According to DFT (PBEsol), CsRbSe in F-43m (remark: doubtful) has a hole mass (harmonic mean over directions) of 2.024 m_e.
According to DFT (r2SCAN), Hg2Zn2S3Se in R3m has a hole mass (harmonic mean over directions) of 0.219 m_e.
At the r²SCAN+rVV10 level, Bi2S2Se in R3m shows a hole mass (harmonic mean over directions) of 0.471 m_e.
At the DFT (r2SCAN) level, K4Rb2Au4BrCl in I-4m2 shows a hole mass (harmonic mean over directions) of 0.291 m_e, a highest zone-centre vibration of the computed cell of 143.5 cm⁻¹ and an energy of mixing from Rb6Au4BrCl and K6Au4BrCl in the I4/mmm structure of 2.157 meV/atom.
According to TASK, Mg3Sb2O8 in R-3m (remark: doubtful) has a hole mass (harmonic mean over directions) of 1.232 m_e.
At the r²SCAN+rVV10 level, Ca2HgI4 in R-3m shows a hole mass (harmonic mean over directions) of 4.723 m_e.
At the r²SCAN+rVV10 level, IrTeCl in P3m1 shows a hole mass (harmonic mean over directions) of 1.009 m_e.
At the SCAN level, MgAg2SiTe4 in I-42m shows a hole mass (harmonic mean over directions) of 0.262 m_e.
At the DFT (PBEsol) level, RbSr2O6At in R-3 shows a hole mass (harmonic mean over directions) of 2.729 m_e, a shear modulus (Hill average) of 26.05 GPa, a Young's modulus (Hill average) of 66.69 GPa, an elastic constant C11 of 104.6 GPa and an elastic constant C12 of 45.55 GPa.
At the SCAN level, CsNaSe in P-6m2 shows a hole mass (harmonic mean over directions) of 0.801 m_e.
At the TASK level, RbKZn2As2 in P-3m1 shows a hole mass (harmonic mean over directions) of 0.185 m_e.
At the DFT (LDA) level, ScAgSSe in Cm shows a hole mass (harmonic mean over directions) of 0.300 m_e.